* amorphous Si3N4 surface with 4.3 NH2 nm⁻² and 4.3 NH nm⁻², AsH3 adsorbed, slab cell with a surface area of 1.16 nm²: r2SCAN+rVV10 (remark: one patch of a glass that a learned potential made; the slab has a lower form) minimum As(molecule)–N(surface) distance 3.20 Å, net QTAIM (Bader) charge of the adsorbed species -0.01 e